compound; space group; theory; result
Hf3Ni3Sb4; I-43d; TASK; theoretical excess of the least direct gap over the band gap in TASK 0.17 eV
Sc₃SbSe₂; C2/c, #15; r2SCAN meta-GGA; formation energy -1.57 eV per atom
Ca₂Pd₂Al; C2/c, #15; r2SCAN meta-GGA; formation energy -0.79 eV per atom
Hf₄CN₃; R3̄m, #166; DFT-LDA; "reflectance at 58.4 nm by TDDFT 22.1 %; reflectance at 30.4 nm by TDDFT 3.5 %; depth of absorption at 58.4 nm by TDDFT 7.4 nm; depth of absorption at 30.4 nm by TDDFT 6.4 nm"